- hydroxylated (101) face of α-cristobalite SiO2 with 4.9 OH nm⁻² present as single silanols, band of the O-H stretch of weakly hydrogen-bonded OH bonded to Si (one mode per cell) at the reacting site after the step Y-O-H* + HfCl4 → Y-O-HfCl3* + HCl (earlier: YCp3 binds at O-H and loses Cp as CpH, then H2O replaces the grafted group's Cp with OH, releasing CpH (twice)), 1.6 nm² per periodic cell: rev-vdW-DF2 (remark: such values missed their lab check in r2SCAN+rVV10; one OH had gained or lost an atom beforehand, which the equation doesn't show; the product may have lower forms) harmonic vibrational frequency 3611 cm⁻¹